Computed values

Calculations on Rh(CH2CHCH)(CO)2 on the (111) surface of rhodium precovered with 9.9 oxygen atoms per nm² (lateral cell area: 1.01 nm²) with r2SCAN+rVV10//rev-vdW-DF2 (remark: the same calculation in rev-vdW-DF2 missed its lab check on clean surfaces; the layer rearranges into a higher form than its reference, and a lower one may exist; the search may have missed a lower arrangement of the layer; the slab's lower magnetic state isn't used) yield a formation energy relative to Rh(s), CH4(g), H2O(g) and H2(g) of 7.68 eV.
Calculations on interstitially incorporated Al in amorphous Hf41Si11N48 (largest interstitial voids as initial sites, relaxed, arithmetic mean over sites) with r2SCAN (remark: not checked against measurements; a learned potential made the glass) yield an E_sol (ref. bulk Al) of 0.59 eV.
With G0W0 from r2SCAN, we obtain for free-standing monolayer MoSi2N4 a calculated band gap of 2.65 eV.
Calculations on Al_Sr in cubic strontium titanate (under the most favourable growth conditions for the dopant, Δμ_Al = -1.8 eV and Δμ_Sr = -2.83 eV relative to the elemental phases) with r2SCAN with HSE06 band edges + a hydrogenic model with r2SCAN's band mass (remark: not checked against measurements) yield a defect formation energy at the valence band maximum (q = 0) of 2.11 eV.
With harmonic transition-state theory on r2SCAN+rVV10//rev-vdW-DF2, we obtain for the reaction MoH(Cp)* → MoH* + (Cp)* on Si-terminated tetragonal MoSi2(112) (remark: the same calculation in rev-vdW-DF2 missed its lab check on barriers; the surface itself rearranges; no saddle, and the path may rise further) a lg(k_rev/s⁻¹) at 300 °C, site-normalised, unit coverages of 12.6.
Calculations on an O atom (bonded to 1 In, 1 Ga and 1 Zn; 3.03 Å from the defect) at interstitial H (charge -1; as H on metal; nearest metals Zn at 1.6 Å, Zn at 1.7 Å, Ga at 2.8 Å, Zn at 3.3 Å and Ga at 3.3 Å) in amorphous In-Ga-Zn-O (In:Ga:Zn = 2:1:2) with LAK on r2SCAN geometries (remark: such values missed their lab check; a learned potential made the glass; usually not the lowest form at this charge) yield a ¹⁷O quadrupolar coupling constant C_Q of 4.48 MHz.
Calculations on the gas-phase dissociative ionization e⁻ + InCp → In + Cp⁺ + 2 e⁻ with r2SCAN-D4//ωB97X-D3(BJ) (remark: not checked against measurements) yield an Eth (thermochemical, 0 K) of 11.31 eV.
With transition-state theory on rev-vdW-DF2//r2SCAN+rVV10, we obtain for tricarbonyl(trimethylenemethane)ruthenium adsorbed on a full inhibitor layer of butylphosphonic acid (bound by BuPO3H2 → PC4H10O3* + ½ H2; 5.9 per nm²), less one molecule per cell, on bare Mo(110) surface (1.54 nm² slab cell, gas phase at 10 Pa) (remark: not checked against measurements; the reference layer relaxed to a lower form; with estimated vibrations) a log10(equilibrium coverage) of the molecularly adsorbed species at 250 °C, as a fraction of sites and with reactions neglected of -11.2.
Calculations on Ge on Hf's site in HfZrO4 (Pc) (polar orthorhombic phase, Hf and Zr in alternate (001) planes, charge 0, atom: O with 1 Ge at 1.86 Å, 1 Hf at 2.22 Å and 1 Zr at 2.26 Å, 1.9 Å from the defect) with r2SCAN yield a QTAIM atomic charge of O in the ground state of -1.32 e and an O Bader charge variation ΔQ with respect to the perfect lattice of 0.01 e.
Calculations on gaseous AlH(NiPr2)⁻ (singlet, anion of: (diisopropylamido)hydridoaluminium) with ωB97X-D3(BJ) yield a zero point energy (ZPE) of 5.456 eV.
With r2SCAN, we obtain for an O atom (bonded to 1 In, 1 Ga and 1 Zn; 3.72 Å from the defect) at an O vacancy holding two H (charge 0; as two H on metals; the missing O was bonded to 2 In, 1 Ga and 1 Zn; nearest metals Ga at 2.1 Å, In at 2.2 Å, Zn at 2.3 Å, In at 2.5 Å and Zn at 3.2 Å) in amorphous-phase InGaZnO4 (remark: such values missed their lab check; a learned potential made the glass) a ¹⁷O quadrupolar coupling constant C_Q of 5.20 MHz and a η (EFG) of 0.29.
With HSE06 on r2SCAN geometries, we obtain for an O atom (bonded to 2 In, 1 Ga and 1 Zn at 1.89 to 2.41 Å) in amorphous In-Ga-Zn oxide (In:Ga:Zn = 3:2:1) (defect-free, quenched sample 2) (remark: such values missed their lab check; a learned potential made the glass) a ¹⁷O quadrupolar coupling constant C_Q of -3.80 MHz.
Calculations on an isolated system of one neutral strontium atom and one neutral tin atom (lowest-lying state found, measured from the free-atom dissociation limit) with scalar-relativistic CCSD(T) (remark: not checked against measurements) yield an interaction potential at an internuclear distance of 0.9 Å of 360.8 eV, an interaction potential at an internuclear distance of 1 Å of 232.7 eV, an interaction potential at an internuclear distance of 1.1 Å of 155.5 eV, an interaction potential at an internuclear distance of 1.2 Å of 106.4 eV, an interaction potential at an internuclear distance of 1.3 Å of 73.77 eV and an interaction potential at an internuclear distance of 1.4 Å of 51.41 eV.
Calculations on Sn-doped wurtzite ZnO with Sn on 4.17% of cation sites and charge-compensating vacancies on 4.17% of cation sites (no applied stress, one SQS realization with cell contents Zn44Sn2O48) with r2SCAN+rVV10 (remark: not checked against measurements) yield a stiffened longitudinal acoustic velocity along c of 5.85 km s⁻¹.
With rev-vdW-DF2//r2SCAN+rVV10, we obtain for acetylacetone (enol) adsorbed on bare Ru(0001) surface (slab cell with a surface area of 1.01 nm²) (remark: this method missed its lab check on desorption) an adsorption energy of the intact molecule, negative when bound of -1.67 eV.
With HSE06, we obtain for Al on Si's site next to a vacancy of Si in diamond cubic Si (Fd-3m) (net spin 0 μB at charge +1 and 1 μB at charge 0) (remark: such barriers missed their lab check, and real ones can be far lower) a non-radiative electron-capture barrier by Marcus theory, starting from charge state +1 of 1.48 eV, a hole capture barrier Eb (classical, CCD, initial charge state q = 0) of 0.21 eV and a hole capture barrier from Marcus theory (initial charge state 0) of 0.03 eV.
With ωB97M-V//ωB97X-D3(BJ), we obtain for gaseous SiCl3(acac) (name: (acetylacetonato)trichlorosilane) an energy of the optimised cation (weakly bound fragments) relative to the cation at the neutral geometry of -1.04 eV and a ΔE_relax (anion, neutral geometry → anion geometry) of -0.51 eV.
With HSE06 on r2SCAN+rVV10 geometries, we obtain for layered hexagonal (held flat) Ga0.75Sc0.25N with B on 16.7% of the cation sites (stress-free, one quasi-random Ga28Sc12B8N48 cell) (remark: not checked against measurements) a VBO vs. wurtzite phase, anion-site alignment of 0.16 eV and a conduction band minimum relative to that of the wurtzite phase, anion-aligned of -0.32 eV.
With RPBE//rev-vdW-DF2, we obtain for the elementary step CH2CN* + O* → CHCN* + OH* on Cu(111) an activation energy Ea (reference: reactants adsorbed separately) of 0.96 eV.
With PBEsol, we obtain for the band of the symmetric Hf-Cl stretch of Cl bonded to Hf (one mode per cell) at the reacting site after the step Ge-H* + HfCl4 → Ge-HfCl3* + HCl on 2×1-reconstructed (100) face of germanium with one hydrogen atom chemisorbed on every dimer atom (A_cell = 1.3 nm²) (remark: not checked against measurements; the product may have lower forms) an IR intensity per cell with the field normal to the surface of 14 km/mol.
Calculations on the reaction MoF5* + H2 → MoHF4* + HF on surface product of MoF6 + N-H* → N-MoF5* + HF on a-Si3N4 with 4.3 NH2 and 4.3 NH sites per square nanometer (1.16 nm² slab cell, gas phase at 10 Pa) with transition-state theory on HSE06-D3(BJ)//r2SCAN+rVV10 (remark: not checked against measurements; its edge-sharing tetrahedra may be unusually reactive; one patch of a glass that a learned potential made; the precursor's own reaction is doubtful; the slab has a lower form) yield a kB T² d ln k_des/dT for the gaseous product at 250 °C of 0.58 eV and a base-10 logarithm of the product desorption rate constant in s⁻¹ at 250 °C of 10.1.
With r2SCAN+rVV10, we obtain for the reaction SnH3* → SnH* + H2(g) (elimination from an adsorbed fragment; the group's H leaves with one of its own H atoms) at two bonded surface atoms (Ge-SnH3 and Ge-H) on Si(110) surface with all other surface sites capped by H (lateral cell area of 1.25 nm²) (remark: the surface rearranged as it relaxed) a ZPE contribution to the activation energy of -0.08 eV and a zero-point energy correction to the reaction energy to the separated products of -0.11 eV.
Calculations on *CH2CH → *CH2C + *H over W(110) with optB88-vdW//rev-vdW-DF2 (remark: not checked against measurements) yield an energy change of the surface reaction, each species adsorbed on its own of -0.19 eV.
Calculations on an N atom (in C4H12N, which has no bond to the surface; bonded to 3 H and C; donating 2 H bonds to O) of reacted BuNH2 (turned into C4H12N (with H from the slab, with no bond to the surface)) on hydroxylated anatase TiO2(001), with 4.7 terminal OH per nm² (coverage 0.78 per nm²) with PBEsol ΔSCF on r2SCAN+rVV10 geometries (remark: not checked against measurements; the real surface's full reconstruction is left out; other products may be lower) yield a core-level N 1s binding-energy shift (relative to N bonded to 2 H and C in gaseous BuNH2) of 2.36 eV.
With HSE06 on r2SCAN+rVV10 geometries, we obtain for wurtzite MgO with 5 Be for Mg in 16 formula units (single SQS, zero stress, space group P1) (remark: not checked against measurements; the wurtzite cell's phonons weren't tested) a calculated band-gap energy of 5.79 eV.
With r2SCAN+rVV10, we obtain for the reaction [C4H9S]* + ZrCl4 → Cl* + [C4H9S]ZrCl3 at a full inhibitor layer of butanethiol (bound by BuSH → C4H9S* + ½ H2; 5.6 per nm²) on bare TiN(100) surface (slab cell with a surface area of 1.78 nm²) (remark: not checked against measurements; from a constrained structure, not a true saddle; the reference layer relaxed to a lower form; the top may be a constrained point on the way into the layer) an ETS relative to the separated reactants of 2.29 eV and a barrier height measured from the adsorbed state of 2.63 eV.
Calculations on H_i in C (carbon) (Fd-3m) (charge state +1, slightly distorted from C2 to C1 symmetry) with PBEsol at r2SCAN's lattice yield a mean bond length d_H–C from the defect H to its 2 nearest C atoms (96-atom host supercell, 1×1×1 k-mesh) of 1.167 Å.
Calculations on (2,4-dimethylpentadienyl)(ethylcyclopentadienyl)ruthenium adsorbed on a full inhibitor layer of butylphosphonic acid (bound by BuPO3H2 + OH* → PC4H10O3* + H2O; 3.4 per nm²) on amorphous SiO2 with 4.1 OH per 100 Å² of surface (slab cell with a surface area of 1.45 nm²) with r2SCAN+rVV10 (remark: not checked against measurements; one patch of a glass that a learned potential made; the slab has a lower form) yield an adsorption energy of the intact molecule, negative when bound of -0.88 eV.
With PBEsol, we obtain for P_Sc in L12 scandium trialuminide (Pm-3m) (remark: not checked against measurements) a minimum principal component of the elastic dipole tensor (positive = expansive) of -0.6 eV, a P2, elastic dipole tensor eigenvalue with P1 ≤ P2 ≤ P3 (positive for expansion) of 3.6 eV and a largest principal value of the elastic dipole tensor (positive for lattice expansion) of 3.6 eV.
With optB88-vdW//rev-vdW-DF2, we obtain for CH3NH adsorbed on IrAl(110) exposing both Al and Ir atoms (remark: the same calculation in rev-vdW-DF2 missed its lab check) a ΔE_form with CH4, NH3 and H2 gases as the energy reference of 0.33 eV.
Calculations on Mg_Mo in 2H-molybdenum diselenide with r2SCAN+rVV10 with HSE06 band edges (remark: such peaks were too low in GaN) yield an Eem (radiative h⁺ capture, initial charge -2) of 0.93 eV.
Calculations on Mn⁺ formation from Mn(O2CH)⁺ via O2CH loss in the gas phase with ωB97M-V//ωB97X-D3(BJ) (remark: not checked against measurements) yield a reaction energy for dissociation at 0 K of 3.97 eV.